Simulation summary

Within r2SCAN+U, MnHfF6 in R-3 is found to have an elastic constant (C15) of -1.7 GPa. Ta4CoAs in I422 was studied in r2SCAN, where its elastic constant (C11) equals 392 GPa, its elastic constant (C12) equals 161 GPa, its elastic constant (C13) equals 131 GPa, its elastic constant (C33) equals 401 GPa, its elastic constant (C44) equals 127 GPa and its elastic constant (C66) equals 135 GPa. Within r2SCAN+rVV10, BiScS2 in P1 is found to have an elastic constant (C45) of -5.2 GPa, an elastic constant (C46) of 0.4 GPa and an elastic constant (C56) of 0.0 GPa. Within r2SCAN, CaIrGaAl in C2/m is found to have an elastic constant (C44) of 65.3 GPa, an elastic constant (C55) of 36.1 GPa, an elastic constant (C66) of 29.6 GPa, an elastic constant (C15) of -1.5 GPa, an elastic constant (C25) of 5.9 GPa and an elastic constant (C35) of 0.1 GPa. CaY2Pd3 in P4/mmm was studied in r2SCAN, where its elastic constant (C11) equals 126 GPa, its elastic constant (C12) equals 52.8 GPa, its elastic constant (C13) equals 49.5 GPa, its elastic constant (C33) equals 119 GPa, its elastic constant (C44) equals 26.1 GPa and its elastic constant (C66) equals 29.9 GPa. Within r2SCAN, Mn4InAlC2 in P-6m2 is found to have an elastic constant (C11) of 250 GPa, an elastic constant (C12) of 56.7 GPa, an elastic constant (C13) of 109 GPa, an elastic constant (C33) of 260 GPa and an elastic constant (C44) of 84.9 GPa. Within r2SCAN, La2AgGa in Fm-3m is found to have an elastic constant (C11) of 70.3 GPa, an elastic constant (C12) of 45.6 GPa and an elastic constant (C44) of 24.6 GPa. CuGa4 in Cmcm was studied in r2SCAN, where its elastic constant (C44) equals 35.4 GPa, its elastic constant (C55) equals 18.4 GPa and its elastic constant (C66) equals 28.5 GPa. Within r2SCAN, La4NiCu3 in Pm is found to have an elastic constant (C11) of 57.3 GPa, an elastic constant (C12) of 41.9 GPa, an elastic constant (C13) of 52.1 GPa, an elastic constant (C22) of 78.8 GPa, an elastic constant (C23) of 38.2 GPa and an elastic constant (C33) of 72.4 GPa. Sc4BiSbN in Cmcm was studied in r2SCAN, where its elastic constant (C44) equals 25.7 GPa, its elastic constant (C55) equals 60.9 GPa and its elastic constant (C66) equals 25.6 GPa. caesium sulfide (Cs2S) in P63/mmc was studied in r2SCAN+rVV10, where its elastic constant (C11) equals 38.7 GPa, its elastic constant (C12) equals 27.6 GPa, its elastic constant (C13) equals 8.7 GPa, its elastic constant (C33) equals 30.0 GPa and its elastic constant (C44) equals 12.0 GPa. NaGdSe2 in R-3m was studied in r2SCAN+rVV10, where its elastic constant (C11) equals 95.9 GPa, its elastic constant (C12) equals 25.0 GPa, its elastic constant (C13) equals 23.6 GPa, its elastic constant (C33) equals 60.3 GPa, its elastic constant (C44) equals 25.9 GPa and its elastic constant (C14) equals 6.2 GPa. Within r2SCAN, Cu2InSeS2 in Cc is found to have an elastic constant (C44) of 18.7 GPa, an elastic constant (C55) of 20.2 GPa, an elastic constant (C66) of 28.6 GPa, an elastic constant (C15) of 9.8 GPa, an elastic constant (C25) of -9.6 GPa and an elastic constant (C35) of -1.8 GPa. Within r2SCAN, Ba3SrY8Cu4O20 in Pm is found to have an elastic constant (C44) of 52.6 GPa, an elastic constant (C55) of 89.3 GPa, an elastic constant (C66) of 52.9 GPa, an elastic constant (C15) of 0.1 GPa, an elastic constant (C25) of -0.1 GPa and an elastic constant (C35) of 1.5 GPa. Within r2SCAN, NiAgZn4 in C2/m is found to have an elastic constant (C44) of 71.7 GPa, an elastic constant (C55) of 51.5 GPa, an elastic constant (C66) of 77.0 GPa, an elastic constant (C15) of -20.8 GPa, an elastic constant (C25) of -8.1 GPa and an elastic constant (C35) of 30.9 GPa. Cs2Ru(NO)(C2O4)Cl3 in P-1 was studied in r2SCAN, where its elastic constant (C11) equals 26.7 GPa, its elastic constant (C12) equals 10.6 GPa, its elastic constant (C13) equals 10.7 GPa, its elastic constant (C22) equals 18.9 GPa, its elastic constant (C23) equals 11.8 GPa and its elastic constant (C33) equals 21.0 GPa.